DFT results

Within r²SCAN, an O atom (bonded to 3 Ga; 2.63 Å from the defect) at an O vacancy holding one H (charge -1; as H on metal; the missing O was bonded to 2 In and 1 Ga; nearest metals Ga at 1.8 Å, In at 2.2 Å, Zn at 2.7 Å, Ga at 3.0 Å and In at 3.2 Å) in amorphous InGaZnO4 of low density (4.75 g/cm³) (remark: such values missed their lab check; a learned potential made the glass; it may ionize in a larger cell; metals trap two of the electrons, and in HSE06 such forms are almost never as stable as charge +1) is found to have a C_Q(¹⁷O) of 5.89 MHz and a ηQ of 0.39.